DFT results

Within DFT (r2SCAN), Cd2CaRb2O4 [C2/m, no. 12] is found to have a hole mass (at 2° from [10−1]) of 2.2 m_e, a hole mass (along b) of 3.3 m_e and a hole mass (at 22° from the normal to the ab plane) of 6.1 m_e.
Within r2SCAN shifted to the HSE06 gap, ScTaPt2Sn2 [Pmn21] is found to have a refractive index at long wavelengths of 3.96, an electronic permittivity of 15.7, a refractive index at 589 nm of 5.61, a birefringence at long wavelengths of 0.011, a birefringence at 589 nm of 0.467 and an onset of direct absorption at 1 per μm of 1.81 eV.